formula; symmetry; method; bulk elastic modulus [GPa]
K6Na14ZnTl18 intermetallic; Pm-3, no. 200; r2SCAN; 19